Simulation summary

Formula; Space group; System; Theory; Remark; Result
Zr4N5(001) surface; C2/m, No. 12; 20.4 Å thick; GGA-PBEsol; -; DOS within ~0.2 eV of EF 0.199 states/eV per atom
TiNi2Cu(100) surface; Pmmn, No. 59; 8.3 Å thick; r2SCAN+rVV10; -; DOS within ~0.2 eV of EF 0.623 states/eV per atom
SrPd2P4(100) surface; I4/mmm, No. 139; 3.4 Å thick; GGA-PBEsol; -; DOS within ~0.2 eV of EF 0.296 states/eV per atom
PdAuSnSb(11-20) surface; P3m1, No. 156; 6.3 Å thick; N12; -; DOS within ~0.2 eV of EF 0.569 states/eV per atom
Ir3Co; I4/mmm; (100) surface, 7.5 Å film; r²SCAN; -; "DOS within ~0.2 eV of EF 1.042 states/eV per atom; spin polarisation near the Fermi level -15.87 %; maximum local spin moment 2.176 μ_B"
In5Se(010) surface; Cm, No. 8; 5.8 Å thick; r²SCAN; doubtful; DOS within ~0.2 eV of EF 0.324 states/eV per atom
CdSn2As2; R-3m; (11-20) surface, 8.1 Å film; optB88-vdW; -; DOS within ~0.2 eV of EF 0.295 states/eV per atom
ZrIn2Ga(100) surface; I4/mmm, No. 139; 6.1 Å thick; r²SCAN; -; DOS within ~0.2 eV of EF 0.590 states/eV per atom
Sc2Ni2Zn; -; (010) film, roughly 8 angstroms thick, using the ordered phase's crystallographic axes, outermost nickel atoms replaced by platinum; GGA-PBEsol; -; "DOS within ~0.2 eV of EF 0.947 states/eV per atom; maximum local spin moment 0.000 μ_B"
Zr3O2; R-3c; (10-11) surface, 9.2 Å film; r²SCAN; -; DOS within ~0.2 eV of EF 0.549 states/eV per atom
YCo2Ga2; P4/nmm, No. 129; -; GGA-PBEsol; -; "DOS within ~0.2 eV of EF 0.681 states/eV per atom; Hill shear modulus 38.62 GPa; isotropic Young's modulus in the Voigt–Reuss–Hill (VRH) scheme 105.5 GPa; C11 184.9 GPa; C12 85.17 GPa; C13 116.8 GPa"
BaPtZn3(110) surface; Cmc21, No. 36; 8.1 Å thick; r²SCAN; doubtful; DOS within ~0.2 eV of EF 0.318 states/eV per atom